Computed values

Compound	Space group	Functional	Result
V7SbO20	P1	DFT-r2SCAN	ion-clamped dielectric constant 5.58
hexagonal TiB2	-	DFT-r2SCAN	ρph(300 K) along the best-conducting direction (r2SCAN) 6.21 uOhm cm; ρ_max/ρ_min over crystal directions in r2SCAN 1.28; Ziman resistivity ρe-ph at T = 77 K (r²SCAN) 0.18 uOhm cm; phonon-limited temperature coefficient of resistivity α (r2SCAN, 300 K) 0.551 % per K; τ_Drude (300 K, r2SCAN) 51.6 fs; unscreened plasma frequency ωp from the r²SCAN functional 3.76 eV